Computed values

* Y2Ni2BiSb in R3m, (11-20) surface, 6.8 Å film: DFT-PBE average nearest-neighbor distance 2.681 Å, extent of the slab's atomic coordinates along the surface normal 5.035 Å, minimum interatomic distance 2.601 Å
* Zr2CN in P4/mmm, (110) surface, 9.2 Å film: DFT-PBEsol average nearest-neighbor distance 2.222 Å, extent of the slab's atomic coordinates along the surface normal 6.996 Å, minimum interatomic distance 2.125 Å
* orthorhombic WTe2 in Pmn21, freestanding sheet, 1L nanosheet: PBE+D3(BJ) average nearest-neighbor distance 2.749 Å, separation of the outermost nuclei along the surface normal 4.199 Å, unit cell dimension a 3.449 Å, b 6.265 Å
* HfZrN2 in R-3m, (10-10) surface, 4.6 Å film: DFT-PBEsol average nearest-neighbor distance 2.067 Å, extent of the slab's atomic coordinates along the surface normal 3.378 Å, minimum interatomic distance 2.012 Å
* (111) cubic K surface in Im-3m, slab thickness = 9.0 Å: DFT-PBEsol average nearest-neighbor distance 4.377 Å, extent of the slab's atomic coordinates along the surface normal 7.087 Å, minimum interatomic distance 4.320 Å
* WSeS, freestanding sheet: DFT-PBEsol average nearest-neighbor distance 2.439 Å, separation of the outermost nuclei along the surface normal 3.450 Å, unit cell dimension a 5.551 Å, mean separation ⟨d⟩ between selenium and its 3 closest neighbors 2.529 Å, mean separation ⟨d⟩ between sulfur and its 3 closest neighbors 2.396 Å
* (001) beta-SbO2 surface, slab thickness = 11.7 Å: DFT-r2SCAN average nearest-neighbor distance 1.998 Å, extent of the slab's atomic coordinates along the surface normal 10.90 Å, minimum interatomic distance 1.945 Å
* CuAuSn, (001)-oriented slab, approximately 13 Å thick, with Sb on the outermost Sn sites: DFT-PBEsol average nearest-neighbor distance 2.701 Å, separation of the outermost nuclei along the surface normal 10.64 Å, substituent–host nearest-neighbor distance in the film 2.910 Å
* (11-20) rhombohedral InGa2AlSb4 surface in R3m, slab thickness = 6.6 Å: DFT-r2SCAN average nearest-neighbor distance 2.675 Å, extent of the slab's atomic coordinates along the surface normal 5.224 Å, minimum interatomic distance 2.633 Å
* GdNiSi in P4/nmm, (100) surface, 4.0 Å film: DFT-PBEsol average nearest-neighbor distance 2.387 Å, extent of the slab's atomic coordinates along the surface normal 2.091 Å, minimum interatomic distance 2.272 Å
* (100) rutile TiO2 surface in P42/mnm, slab thickness = 6.9 Å: DFT-PBEsol average nearest-neighbor distance 1.867 Å, extent of the slab's atomic coordinates along the surface normal 6.458 Å, minimum interatomic distance 1.840 Å
* (11-20) rhombohedral BiSb surface in R3m, slab thickness = 6.7 Å: DFT-PBEsol average nearest-neighbor distance 2.855 Å, extent of the slab's atomic coordinates along the surface normal 4.223 Å, minimum interatomic distance 2.756 Å
* (110) tetragonal HfZrCN surface in P4/mmm, slab thickness = 4.6 Å: DFT-PBEsol average nearest-neighbor distance 2.202 Å, extent of the slab's atomic coordinates along the surface normal 2.383 Å, minimum interatomic distance 2.134 Å
* monoclinic Sb4Se3Te3 in Cm, freestanding sheet, thickness of 2 layers: PBE+D3(BJ) average nearest-neighbor distance 2.883 Å, separation of the outermost nuclei along the surface normal 17.10 Å, mean spacing of neighbouring layers 9.750 Å
* Nb2AsP in Imm2, (010) surface, 6.8 Å film: DFT-PBEsol average nearest-neighbor distance 2.494 Å, extent of the slab's atomic coordinates along the surface normal 5.551 Å, minimum interatomic distance 2.451 Å
* wurtzite ZnTe in P63mc, (11-20) surface, 4.3 Å film: DFT-PBE average nearest-neighbor distance 2.587 Å, extent of the slab's atomic coordinates along the surface normal 2.588 Å, minimum interatomic distance 2.587 Å